B on one Ti site 2.2 Å below the TiN(100) surface, B does not stay on-site when relaxed by rev-vdW-DF2 (remark: run without spin, though it may be magnetic) → B–Ti nearest-neighbour distance 2.36 Å